{"compound": "hcp elemental ruthenium", "space_group": "P63/mmc", "system": "uniaxially strained by +3% along [0001]", "method": "r²SCAN", "remark": "without LO-TO splitting", "maximum zone-center phonon frequency (no LO-TO splitting) [1/cm]": 213}